r²SCAN+rVV10 run on α-cristobalite SiO2(101) with 4.9 single silanols per nm², reaction O-Co(C5H5)* + NH3 → O-Co(NH2)* + CpH (co-reactant's ligand exchange; following O-H* + CoCp2 → O-Co(C5H5)* + CpH; the grafted Co is bonded to one O and one OH of the surface), 1.63 nm² cell (remark: the reference surface isn't in its lowest form) finished: length of the longest of 5 scissile Co–C bonds in the TS geometry = 2.11 Å, lower limit of the transition-state imaginary frequency = 123 cm^-1
LAK on r²SCAN geometries run on In2O3 in the amorphous phase, O atom (bonded to 4 In; 3.77 Å from the defect) at two interstitial H from a split H2 (charge 0; as one H on metal and a hydroxyl; the metals nearest to either H are In at 1.7 Å, In at 2.7 Å, In at 2.8 Å, In at 2.9 Å and In at 3.2 Å) (remark: such values missed their lab check; a learned potential made the glass; includes a lasting rearrangement of the glass) finished: ¹⁷O C_Q = -1.58 MHz
PBEsol at r²SCAN's lattice run on GaAs, As(Ga)–B(Ga) pair, charge +2, Cs symmetry, local vibrational mode: the highest of 3 finished: harmonic mode frequency ω (64-site supercell, Brillouin zone sampled at one point) = 536 cm^-1
RPBE//rev-vdW-DF2 run on Al(CH3)2ClF(ads) → Al(CH3)2Cl(ads) + F(ads) on RuAl(110) with mixed Al/Ru termination (remark: this method puts whole depositions too far uphill; an adsorbate has partly split) finished: ΔEr (each adsorbed species calculated separately) = 0.07 eV
HSE06 hybrid DFT run on AlN, Ge(Al)–Ti(Al) pair, charge +1, spin 1/2, about Cs symmetry, nucleus: Al with 4 N at 1.85 to 1.94 Å, 3.19 Å from the atom with the most spin, mean of 2 alike (remark: the isotropic part lacks core polarization) finished: aluminum-27 A-tensor principal value closest to zero = 3.54 MHz, intermediate-magnitude principal value of the ²⁷Al hyperfine tensor = 4.59 MHz, largest-magnitude principal value of the ²⁷Al hyperfine tensor = 5.85 MHz
harmonic transition-state theory on RPBE//rev-vdW-DF2 run on the reaction Mo((CH3)3CN)2(N(CH3)2)2* → Mo((CH3)3CN)2(CH3NCH2)(N(CH3)2)* + H* on Si-terminated tetragonal MoSi2(112) precovered with 1.8 (CH3)3CN per nm², 1.65 nm² cell (remark: the barrier may be far too high, as the path may not begin at the reactant's lowest pose; the surface itself rearranges; only an estimate, as no saddle converged; may be too fast, as any rise to the separated fragments isn't counted) finished: base-10 logarithm of the reaction probability per incident gas molecule at 300 °C, if not blocked by the layer = -43.1
harmonic transition-state theory on optB88-vdW//rev-vdW-DF2 run on NiSi(010) surface step SiClI(ad) → SiCl(ad) + I(ad) (Ni/Si-terminated, cell edges b < a < c) (remark: the same calculation in rev-vdW-DF2 missed its lab check on barriers) finished: log10 k_fwd (s⁻¹) at 200 °C = 10.4, log10 k_fwd (s⁻¹) at 300 °C = 10.8, log10 k_fwd (s⁻¹) at 400 °C = 11.2, log10 of the reverse rate constant in s⁻¹ at 300 °C, per site at unit coverages = 7.9
DLPNO-CCSD(T)/CBS//B3LYP-D4 plus ωB97M-V/SMD solvation run on transformation of HBr plus Zn(OH)(SeH)(H2O)2 into ZnBr(OH)(H2O)2 plus SeH2 under aqueous conditions, 1 M undissociated species in pure water, implicit solvent only (remark: checked against only a few measurements) finished: ΔG of reaction (25 °C) = -55.0 kJ mol⁻¹
rev-vdW-DF2//r²SCAN+rVV10 run on uncovered Co(0001) surface, reaction TaCl5 → TaCl4* + Cl* (dissociative adsorption), A = 0.84 nm² per surface cell (remark: r2SCAN+rVV10 missed its lab check on barriers) finished: activation barrier relative to the adsorbed state = 0.09 eV, saddle-point energy relative to the separated reactants = -2.57 eV, activation energy of the reverse reaction = 0.37 eV
r2SCAN meta-GGA run on In-Ga-O in the amorphous phase (In:Ga at. ratio 1:2), O atom (of a hydroxyl; neighbours Ga at 1.86 Å (which has 4 O), In at 2.26 Å (5 O); H at 0.986 Å; 0.99 Å from the defect) at interstitial H (charge -1; as a hydroxyl; nearest metals Ga at 2.4 Å, In at 2.7 Å, Ga at 2.8 Å, Ga at 3.1 Å and Ga at 3.2 Å) (remark: not checked against measurements; a learned potential made the glass; metals trap two of the electrons, and in HSE06 such forms are almost never as stable as charge +1; includes a lasting rearrangement of the glass; without the cell's charged background, about 0.2 eV higher per unit of positive charge; with the core hole its sign may differ) finished: ΔEB(O 1s, initial state) with respect to the pristine-film O average = 0.26 eV, initial-state O 1s core-level binding energy shift relative to the same atom in the defect-free structure = -0.14 eV
r²SCAN+rVV10 run on ZrN(100) slab, initially bare, with F surface coverage of 28.6 atoms per square nanometre, reaction F(g) → F(surface), surface area of 0.84 nm² per cell (remark: not checked against measurements; a rebuilt layer, which a real surface needn't reach; its electronic state is in doubt; the slab may be too thin) finished: mean reaction energy between zero coverage and this coverage = -5.19 eV
r²SCAN+rVV10 run on NF3 adsorbed on bare wurtzite ZnO(10-10), coverage 0.75 per nm², intact (remark: at best metastable, as a reacted form is lower in r2SCAN+rVV10) finished: net atoms-in-molecules (Bader) charge on the adsorbate = 0.01 e, vacuum level shift upon adsorption = -0.20 eV
HSE06 hybrid DFT run on 4H-SiC, Al(Si)–Be(Si) pair, 4H polytype, charge 0, spin 1/2, on the hexagonal site of Si and the quasi-cubic site of Si, about Cs symmetry, nucleus: Be with 2 C at 1.74 to 1.80 Å, part of the defect, 2.08 Å from the atom with the most spin (remark: the ground state is unsure; may be spin-contaminated) finished: ⁹Be isotropic hyperfine interaction constant a = 9.02 MHz, axial hyperfine constant (A∥ − a_iso)/2 of the ⁹Be nucleus = 2.00 MHz, CQ(⁹Be) = -1.58 MHz, quadrupolar asymmetry parameter ηQ = 0.40, net spin within the atom's Voronoi cell = 0.107 electrons, Ns↑ − Ns↓ in the atom's PAW sphere = -0.005 electrons
r²SCAN on HSE06 geometries run on monoclinic ZrO2 (space group #14), S(O) center, charge +1, spin 1/2, on the O site with 3 Zr at a mean 2.09 Å, about C1 symmetry, nucleus: O with 4 Zr at 2.14 to 2.33 Å, 2.95 Å from the atom with the most spin (remark: this charge is never the stable one) finished: oxygen-17 quadrupole coupling constant (QCC) = -0.78 MHz, net spin within the atom's Voronoi cell = 0.015 electrons
HSE06 hybrid DFT run on Ge, Ga(Ge)–Ga(Ge) pair, total magnetic moment 1 μB for q = -1 and 0 μB for q = -2 (remark: the pair isn't bound at some charges; such values missed their lab check) finished: effective phonon energy ħΩ in charge state -1, along the -1/-2 configuration coordinate = 15 meV, E_rel (q = -2, from the q = -1 geometry) = 0.15 eV, mean number of phonons emitted (Huang–Rhys factor) on relaxing in charge state -2 from the charge -1 geometry = 7.5, effective phonon energy ħΩ in charge state -2, along the -1/-2 configuration coordinate = 20 meV, FWHM at 0 K of the luminescence from electron capture by a centre of charge -1 = 0.13 eV
HSE06 hybrid DFT run on Ga on Al's site near the interface of Al2O3 on GaN(0001), 4.9 Å into the amorphous Al2O3 from interface 2, the N face, (000-1), of GaN against Al2O3, at a site bonded to 5 O (remark: one site in one model; one charge is only metastable; includes a wider rearrangement of the stack; not converged with the cell's size; this method missed its lab check) finished: Et − Ev (-1/-2), a-Al2O3 = 4.29 eV, conduction band minimum of amorphous Al2O3 minus the (-1/-2) charge transition level = 1.14 eV
RPBE run on diffusive transport of copper along the Ir(111)/TiN(111) coincidence interface (TiN terminated by Ti), 16:13 lattice match, 13.9° rotation, strains of 0.8% and 0.8% in TiN (remark: the same calculation in r2SCAN missed its lab check; an idealized interface; metastable, as the host can rebuild around the defect) finished: segregation energy from the Ir lattice interior, most stable bulk site as reference (negative = stable segregation) = -0.24 eV
r2SCAN meta-GGA run on amorphous multicomponent oxide with In, Ga and Zn cations in a mole ratio of 2:3:1, O atom (bonded to 2 Ga and 1 Zn; 3.17 Å from the defect) at an O vacancy holding one H (charge +1; as H on metal; the missing O was bonded to 1 In, 2 Ga and 1 Zn; nearest metals Ga at 2.0 Å, Zn at 2.1 Å, In at 2.3 Å, Ga at 2.4 Å and Ga at 3.4 Å) (remark: not checked against measurements; a learned potential made the glass; includes a lasting rearrangement of the glass; without the cell's charged background, about 0.2 eV higher per unit of positive charge; with the core hole its sign may differ) finished: ΔEB(O 1s, initial state) with respect to the pristine-film O average = -0.12 eV, initial-state O 1s core-level binding energy shift relative to the same atom in the defect-free structure = -0.03 eV
r²SCAN with half a core hole run on Ga-Zn-O in the amorphous phase (Ga:Zn at. ratio 1:1), O atom (neighbours Zn at 1.98 Å (which has 4 O), Zn at 1.98 Å (4 O), Zn at 2.01 Å (4 O), Zn at 2.03 Å (4 O); 2.69 Å from the defect) at an O vacancy (charge +2; the missing O was bonded to 1 Ga and 2 Zn; nearest metals Zn at 1.9 Å, Ga at 2.4 Å, Zn at 2.4 Å, Ga at 2.7 Å and Zn at 2.8 Å) (remark: such values missed their lab check; a learned potential made the glass) finished: O K-edge NEXAFS onset shift referenced to the same atom without the defect = 0.42 eV, O K-edge absorption centroid shift relative to the same atom without the defect = -0.07 eV
r2SCAN meta-GGA run on amorphous In-Ga-Zn oxide (In:Ga:Zn = 3:2:1), Ga atom (with a share of the trapped electrons; neighbours O at 1.94, 2.00, 2.05 and 2.10 Å; nearest metal In at 2.64 Å; 1.66 Å from the defect) at an O vacancy with one H 2.9 Å away (charge -1; as H on metal; the missing O was bonded to 1 In, 1 Ga and 2 Zn; the metals nearest to the vacant site are Ga at 1.7 Å, In at 1.9 Å, Zn at 2.2 Å, Zn at 2.3 Å and In at 3.6 Å) (remark: such values missed their lab check; a learned potential made the glass; it may ionize in a larger cell; metals trap two of the electrons, and in HSE06 such forms are almost never as stable as charge +1) finished: ⁷¹Ga NMR quadrupolar coupling parameter C_Q = -11.7 MHz, ηQ = 0.41
r²SCAN on r²SCAN+rVV10 geometries run on pristine tungsten (110) substrate, O atom (in ClOW; bonded to W, and to W of the surface) of reacted WOCl4 (split into ClOW (on W) and 3 × Cl (on W)), coverage = 0.88/nm2 (remark: other products may be lower) finished: atoms-in-molecules (AIM) charge on O in the ground state = -1.06 e, Bader charge of O with the core hole (hole charge included) = -0.73 e, core-hole-induced increase in the adsorbate's Bader electron count (overestimates CT) = 0.89
r2SCAN meta-GGA run on W at the Σ9 (221)[1-10] symmetric tilt grain boundary in fcc Ir, occupying Ir lattice sites, 4.51 solutes per nm² finished: closest W-Ir approach = 2.65 Å, nearest-neighbor W-W distance (shortest) = 2.72 Å, tungsten solute charge by Bader partitioning = 1.20 e, expansion normal to the boundary relative to the clean boundary = 0.02 Å
r2SCAN meta-GGA run on interstitial fluorine in amorphous InGaZnO4, charge -1, as a fluoride ion, with F bonded to In at 2.10 Å, Zn at 2.24 Å, In at 2.32 Å (remark: a learned potential made the glass) finished: highest harmonic vibrational frequency of the defect atoms (host fixed) = 422 cm^-1, Bader charge on that F atom = -0.80 e
r2SCAN meta-GGA run on amorphous In-Zn oxide (In:Zn = 1:2), In atom (bonded to 5 O; to 6 O without the defect; 3.86 Å from the defect) at interstitial H (charge -1; as a hydroxyl; nearest metals Zn at 2.4 Å, Zn at 2.5 Å, In at 2.9 Å, Zn at 3.0 Å and In at 3.1 Å) (remark: not checked against measurements; a learned potential made the glass; it may ionize in a larger cell; metals trap two of the electrons, and in HSE06 such forms are almost never as stable as charge +1; includes a lasting rearrangement of the glass; without the cell's charged background, about 0.2 eV higher per unit of positive charge; with the core hole its sign may differ) finished: ΔEB(In 1s, initial state) with respect to the pristine-film In average = -0.26 eV, initial-state In 1s core-level binding energy shift relative to the same atom in the defect-free structure = -0.13 eV